DFT results

tetragonal RuPt2Ni2Al5 (P4mm), Sn substituting for Al (site 2 of 5), Sn doping level: 10% by v2-sregTM -> density of states within about 0.4 eV of the Fermi level 0.388 states/eV per atom
trigonal Ba2Rh (P-3m1) by WC -> density of states within about 0.4 eV of the Fermi level 0.580 states/eV per atom
monoclinic Ni2AuAgPb4 (P2/m) by DFT-r2SCAN -> density of states within about 0.4 eV of the Fermi level 0.561 states/eV per atom
cubic PtCu3 (Pm-3m) by DFT-HSE06 -> density of states within about 0.4 eV of the Fermi level 0.282 states/eV per atom
tetragonal CaYIn6 (P4/mmm), Sr substituting for Y, 1-in-4 replacement by r²SCAN+SOC -> density of states within about 0.4 eV of the Fermi level 0.448 states/eV per atom
hexagonal LaCo4Ga (P-6m2), Zn substituting for Ga, 1-in-6 replacement by DFT-PBEsol -> density of states within about 0.4 eV of the Fermi level 1.193 states/eV per atom, spin polarisation near the Fermi level -55.87 %, net spin moment of the cell 24.6 μB, largest spin moment on one atom 1.394 μB
monoclinic Fe4MnSi7 (C2/m), dopants far apart by DFT-PBEsol -> density of states within about 0.4 eV of the Fermi level 0.470 states/eV per atom, spin polarisation near the Fermi level 1.76 %, net spin moment of the cell 6.722 μB, largest spin moment on one atom 2.756 μB, interaction energy of the pair (negative for attraction) -0.275 eV
monoclinic Sn2Ge3 (C2/c), Bi substituting for Sn (next to 4 Ge), 1-in-12 replacement by DFT-PBEsol -> density of states within about 0.4 eV of the Fermi level 0.182 states/eV per atom